Computed values

With HSE06 on r2SCAN geometries, we obtain for a Zn atom (bonded to 4 O; to 5 O without the defect; 1.98 Å from the defect) at an O vacancy (charge +2; the missing O was bonded to 1 Ga and 3 Zn; nearest metals Ga at 1.8 Å, Zn at 2.0 Å, Zn at 2.3 Å, Zn at 2.5 Å and Ga at 2.9 Å) in amorphous mixed oxide of indium, gallium and zinc in the atomic proportions 1:1:4 (remark: such values missed their lab check; a learned potential made the glass) a ⁶⁷Zn quadrupolar coupling constant C_Q of -30.2 MHz.

With PBEsol ΔSCF on r2SCAN geometries, we obtain for tungsten at the hafnium position complexed with carbon at the oxygen position in ordered Hf₀.₅Zr₀.₅O₂ (No. 7) (polar orthorhombic phase, Hf and Zr in alternate (001) planes, charge -2, on the O site with 2 Hf at 2.13 to 2.25 Å and 2 Zr at 2.13 to 2.26 Å, atom: Hf with 6 O at 2.08 to 2.21 Å and 1 C at 2.25 Å, 2.2 Å from the defect) (remark: such values missed their lab check, which had only other elements; the frozen core may make Hf's shifts 10 to 20% too large; less sure, as charge may have moved towards the hole) a change in hafnium 4f binding energy from its perfect-crystal value of -0.90 eV.

Calculations on the second transition state in the aqueous cleavage of the Si-O bond of Si(OH)3-OSO2OH (a cluster model of SiO2 in sulfuric acid) by H2PO4⁻ (3 further explicit waters, etchant at 1 mol/L, associative path; at this point: Si-O breaks) with B3LYP-D4/C-PCM yield a Si–O distance to the leaving group of 2.145 Å and an imaginary frequency (absolute value) of 116 cm-1.

Calculations on the reaction Ru(C2H5)Cp(CO)2* + O* → Ru(C2H4)Cp(CO)2* + OH* on Ru(0001) with harmonic transition-state theory on r2SCAN+rVV10//rev-vdW-DF2 (remark: the same calculation in rev-vdW-DF2 missed its lab check on barriers; a ligand is bound by another atom than usual; an adsorbate's ring lies on the surface, and has nearly left its metal) yield a log10(k_rev/s⁻¹) at 300 °C, per site at unit coverages of -9.7.